First-principles data

UFe2Si2 [I4/mmm], no spin by r2SCAN => heat of formation -0.35 eV/atom
Al4SiC4 [P63cm] by r2SCAN => heat of formation -0.21 eV/atom